DFT results

When a random alloy of La3Ir0.5Ta0.5O7 [Cmcm] is calculated with DFT (r2SCAN), the average magnitude of the local Ir spin moment (atomic spheres) is 0.80 μB.
When a random alloy of Y0.25Ca1.75Ru2O7 [Fd-3m] is calculated with DFT (r2SCAN), the average magnitude of the local Ru spin moment (atomic spheres) is 1.35 μB and the average magnitude of the local O spin moment (atomic spheres) is 0.06 μB.